## triclinic C₁₂H₁₀CoN₄O₆V₂ [P-1]
r²SCAN+rVV10 results
largest local spin moment inside an integration sphere: 2.46 Bohr magnetons

## V9Se8 [P1]
r2SCAN results
largest local spin moment inside an integration sphere: 1.94 Bohr magnetons

## tetragonal Rh₉RuCr₂ [P4/mmm]
r2SCAN results
largest local spin moment inside an integration sphere: 2.74 Bohr magnetons

## Gd2(BO3)F3 [P21/c]
r2SCAN results
largest local spin moment inside an integration sphere: 6.89 Bohr magnetons
avg. spin splitting (VBM − 1 eV to VBM): 0.008 eV
mean spin-splitting energy over the first 1 eV of the unoccupied bands: 0.00 eV
E(best non-AM order) − E(best AM order): 0.0 meV per magnetic atom

## tetragonal ScCu₂GdO₂Se₂ [P4mm]
r2SCAN results
largest local spin moment inside an integration sphere: 6.84 Bohr magnetons

## K2NaCuF6 [Fm-3m]
r2SCAN results
largest local spin moment inside an integration sphere: 1.22 Bohr magnetons

## hexagonal AlCo₃U₂ [P6₃/mmc]
r2SCAN results
largest local spin moment inside an integration sphere: 1.21 Bohr magnetons

## orthorhombic CuGd₄LiO₈ [Cmmm]
r2SCAN results
largest local spin moment inside an integration sphere: 6.85 Bohr magnetons

## monoclinic PuPb₂O₅ [C2/m]
r²SCAN+U results
largest local spin moment inside an integration sphere: 1.88 Bohr magnetons

## orthorhombic MnBa₂P₂ [Ibam]
r²SCAN+rVV10 results
largest local spin moment inside an integration sphere: 3.87 Bohr magnetons

## orthorhombic Al₆V₂Hf₃ [Pmmn]
r2SCAN results
largest local spin moment inside an integration sphere: 1.46 Bohr magnetons
avg. spin splitting (VBM − 1 eV to VBM): 0.039 eV
mean spin-splitting energy over the first 1 eV of the unoccupied bands: 0.064 eV
maximum current spin polarization: 9 %
E(best non-AM order) − E(best AM order): 11 meV per magnetic atom

## tetragonal Mn₄ScP₂ [P4₂/mnm]
r2SCAN results
largest local spin moment inside an integration sphere: 2.71 Bohr magnetons
avg. spin splitting (VBM − 1 eV to VBM): 0.068 eV
mean spin-splitting energy over the first 1 eV of the unoccupied bands: 0.062 eV
E(best non-AM order) − E(best AM order): 31 meV per magnetic atom

## GaVSe3 [Pnma]
r2SCAN results
largest local spin moment inside an integration sphere: 1.85 Bohr magnetons
avg. spin splitting (VBM − 1 eV to VBM): 0.015 eV
mean spin-splitting energy over the first 1 eV of the unoccupied bands: 0.004 eV
E(best non-AM order) − E(best AM order): 1.5 meV per magnetic atom

## TiFeRh2 [P4/mmm]
r2SCAN results
largest local spin moment inside an integration sphere: 3.21 Bohr magnetons

## cubic Zr₄Cu₃SrO₁₂ [Im-3]
r²SCAN+U results
largest local spin moment inside an integration sphere: 0.69 Bohr magnetons

## Mn2FeAl [Pmm2]
r2SCAN results
largest local spin moment inside an integration sphere: 3.45 Bohr magnetons